Computed values

Crystal, Case, Method, Remark, Result
C on O's site with added H near the interface of amorphous SiO2 on amorphous InGaZnO4, 2.5 Å into the amorphous InGaZnO4 from interface 2, TASK, one site in one model; the glass itself may hold the carrier; the passivant doesn't stay bonded at the defect; includes a wider rearrangement of the stack; an unsure charge correction; its depth differs with its charge; the same calculation in HSE06 missed its lab check, transition level above valence band of amorphous InGaZnO4 (+7/+5) 1.56 eV; transition level above valence band of amorphous InGaZnO4 (+5/-1) 1.55 eV
C replacing O near the interface of an amorphous Al2O3 layer on amorphous InGaZnO4, 6.9 Å into the amorphous InGaZnO4 from interface 1, DFT (r2SCAN), one site in one model; a metastable level in HSE06; the glass itself may hold the carrier; includes a wider rearrangement of the stack; an unsure charge correction; the same calculation in HSE06 missed its lab check, transition level above valence band of amorphous InGaZnO4 (+5/+4) 0.88 eV